Calculations on the (101) surface of Th2Ag in I4/mcm (11.3 Å film) with r2SCAN+SOC yield an electronic density of states near the Fermi level (within about 0.2 eV) of 1.264 states/eV per atom. Calculations on the (100) surface of MgMnGe (magnesium manganese germanide) in P4/nmm (thickness t = 7.8 Å) with RPBE yield an electronic density of states near the Fermi level (within about 0.2 eV) of 0.746 states/eV per atom, a spin polarization near E_F of -16.06 % and a maximum local spin moment of 3.048 μB. With PBEsol, we obtain for the (11-20) surface of VNbC2 in P-6m2 (4.4 Å film) (remark: doubtful) an electronic density of states near the Fermi level (within about 0.2 eV) of 0.745 states/eV per atom. Calculations on a thin film exposing the (001) face of CuAl₅ intermetallic (approx. thickness: 13 Å, orientation: {111} (parent cubic basis), substitution: Pt for outermost Al) with r²SCAN (remark: doubtful) yield an electronic density of states near the Fermi level (within about 0.2 eV) of 0.259 states/eV per atom. With PBE, we obtain for Ni2AlAs in Pmc21 an electronic density of states near the Fermi level (within about 0.2 eV) of 0.352 states/eV per atom. Calculations on the SnSi₂CGe₂ (100) surface in I4̄m2 (thickness t = 5.5 Å) with PBEsol (remark: doubtful) yield an electronic density of states near the Fermi level (within about 0.2 eV) of 0.493 states/eV per atom. With PBE+D3(BJ), we obtain for the hcp Ag (0001) surface in P6₃/mmc (thickness t = 21.1 Å) an electronic density of states near the Fermi level (within about 0.2 eV) of 0.301 states/eV per atom. With revPBE, we obtain for GeSi₃C₃Sn in P3m1 an electronic density of states near the Fermi level (within about 0.2 eV) of 0.133 states/eV per atom. Calculations on the (112̄0) surface of FePd intermetallic in R3̄m (thickness t = 8.1 Å) with LDA yield an electronic density of states near the Fermi level (within about 0.2 eV) of 0.912 states/eV per atom, a spin polarization near E_F of -69.73 % and a maximum local spin moment of 3.168 μB. Calculations on the (100) surface of CaNi₂As₂ (calcium nickel arsenide) in I4/mmm (thickness t = 4.1 Å) with PW91 yield an electronic density of states near the Fermi level (within about 0.2 eV) of 0.558 states/eV per atom. Calculations on the (11-20) surface of ThAg2 in P6/mmm (7.2 Å film) with PBEsol yield an electronic density of states near the Fermi level (within about 0.2 eV) of 1.208 states/eV per atom. With PBEsol, we obtain for the (100) surface of Al₂Cd intermetallic in I4/mmm (thickness t = 6.1 Å) an electronic density of states near the Fermi level (within about 0.2 eV) of 0.466 states/eV per atom.